Computed values

We ran SOGGA on InGaAl3As5 (Imm2) (remark: doubtful: it includes the strain energy of another functional's geometry) and found that its formation energy from the elements is -0.28 eV atom⁻¹. When In4SiGeS2Te4 (Amm2) is calculated with DFT-LDA (remark: doubtful: it includes the strain energy of another functional's geometry), the formation energy from the elements is -0.22 eV atom⁻¹.